Q: What does r2SCAN give for a (100) film of Rb2MgHF3 (about 10 Å thick ({100} on the underlying tetragonal axes), with K for the outermost Rb)?
A: The ionization potential is 5.08 eV.

Q: What does HSE06 give for a (100)-oriented surface of ordered Rb0.8K0.2F (I4/m) (8.8 Å film)?
A: The surface energy is 0.24 J/m2.

Q: What does PBEsol+DMFT give for S_F (site 1 of 3) in NiBF5 (C2/c) (1 in 20) (remark: not the ground state)?
A: The largest lasting moment of a d shell in the paramagnet is 1.938 μB and the largest instantaneous moment of a d shell is 1.954 μB.

Task: estimate the PBEsol result for CrV5 (P6_3/mmc).
Answer: theoretical band gap 0.00 eV

Task: estimate the PET-MAD-S 1.6 (machine-learned potential) result for ordered CdSnP1.5Sb0.5 (C2).
Answer: bulk modulus 55 GPa

Task: estimate the PBEsol+DMFT result for ScMnPb (P4/nmm).
Answer: largest lasting moment of a d shell in the paramagnet 3.665 μB and largest instantaneous moment of a d shell 3.783 μB

Q: What does r2SCAN+D3(BJ) give for a nanosheet of Mo2Ti2NbS10 (Cm) (2 layers)?
A: The cleavage energy is 0.48 J/m2.

Q: What does HISS give for a (110)-oriented surface of CrNb3 (Fm-3m) (4.5 Å film)?
A: The theoretical band gap is 0.00 eV.

Q: What does HSE06 give for Sb_Te (site 3 of 8) in ordered Cd0.125Hg0.875Te (Cm) (1 in 24) (remark: doubtful: it includes the strain energy of another functional's geometry)?
A: The substitution energy is 1.20 eV.

Q: What does HSE06 give for Sr5N2S2 (C2/m)?
A: The theoretical smallest direct gap is 1.750 eV.

Q: What does HSE06 give for YSeO3F (P2_1/m)?
A: The formation energy is -2.54 eV/atom.

Q: What does PBEsol give for In_Ag in AgZr2 (I4/mmm) (11.1% In)?
A: The density of states within about 0.4 eV of the Fermi level is 0.836 states/eV per atom.

Q: What does r2SCAN+D3(BJ)-ATM give for a (11-20)-oriented surface of WNb3CN3 (P3m1) (7.3 Å film)?
A: The surface energy is 3.58 J/m2.

Task: estimate the r2SCAN result for Zn_Ag in Al2Ag2La (I4/mmm) (1 in 10).
Answer: lattice constant a 4.515 Å, lattice constant c 10.49 Å, mean distance from the doped site to its 4 nearest neighbours 2.600 Å and change in volume per atom -0.616 %

Q: What does PBEsol give for a neutral Y vacancy (site 2 of 2) in CaY2HfP4 (P2/m) (32-atom cell, from the pure elements)?
A: The formation energy is 7.15 eV.

Q: What does MACE-MPA-0 (machine-learned potential) give for a (110)-oriented surface of MoW4Nb3 (P4mm) (6.7 Å film)?
A: The surface energy is 2.71 J/m2.

Q: What does PET-OMAD-S (machine-learned potential) give for W_V in RhIr6V (P4/mmm) (1 in 4)?
A: The substitution energy is 0.57 eV.

Task: estimate the LDA result for S_N (site 1 of 2) in GaSc4N3 (P6_3/mmc) (16.7% S).
Answer: density of states within about 0.4 eV of the Fermi level 0.331 states/eV per atom

Task: estimate the r2SCAN result for the (10-10) surface of NbCoP (P-62m) (15.6 Å film).
Answer: work function 3.79 eV

Q: What does TM give for ReKF6 (Fm-3m)?
A: The magnetic moment is 0.25 μB/atom.

Task: estimate the HSE06 result for a (010)-oriented surface of MnV2Ti (Immm) (12.4 Å film).
Answer: theoretical band gap 0.00 eV

Q: What does PBEsol give for Y2ZnGa3 (P3m1) (remark: doubtful: it relaxed to a cell whose proportions differ from the given one's by over 8%)?
A: The density of states within about 0.4 eV of the Fermi level is 0.438 states/eV per atom.

Q: What does HSE06 give for a (10-10)-oriented surface of Ga2PdHf6 (P-62m) (13.5 Å film)?
A: The work function is 4.12 eV.

Q: What does r2SCAN give for CaCo2SiGe (I4mm)?
A: The formation energy is -0.49 eV/atom.

Task: estimate the r2SCAN+D3(BJ) result for Hf6P3Se4S2 (C2/m).
Answer: density 8.038 g/cm³, mean distance to the nearest neighbour 2.576 Å, lattice constant a 6.351 Å, lattice constant b 11.00 Å, lattice constant c 9.360 Å and β of the conventional cell 102.8 °

Q: What does r2SCAN+rVV10 give for a (101)-oriented surface of Ga4CuAg (P4/mmm) (6.8 Å film) (remark: doubtful: the cells may differ in a second way, such as a distortion that only some of them made, so their differences needn't come from the stated change)?
A: The work function is 4.38 eV.

Q: What does r2SCAN give for the (001) surface of V2Ni3 (Cmcm) (6.1 Å film) (remark: doubtful)?
A: The work function is 4.72 eV.

Q: What does rev-vdW-DF2 give for a nanosheet of TiCl2 (Fmm2) (2 layers)?
A: The electron affinity is 3.60 eV.

Q: What does r2SCAN give for B_i^{0} in Pd4MgBa2Sb3 (P-4m2) (30-atom cell)?
A: The density of states within about 0.4 eV of the Fermi level is 0.388 states/eV per atom.

Q: What does optB88-vdW give for a (10-10)-oriented surface of NiRhP (P-62m) (15.3 Å film) (remark: doubtful: it includes the strain energy of another functional's geometry)?
A: The surface energy is 1.64 J/m2.

When undoped TiBaO3 (tetragonal, P4mm) is measured, the band gap is 3.2 eV.
Q: What does r2SCAN give for Sr_Ba in tetragonal TiBaO3 (P4mm) (25% Sr)?
A: The theoretical widest gap near the Fermi level is 2.243 eV and the theoretical gap between filled and empty levels is 2.243 eV.

Q: What does PBEsol+DMFT give for the (0001) surface of Fe3Co4Ge2 (P-3m1) (14.8 Å film)?
A: The theoretical band gap is 0.00 eV.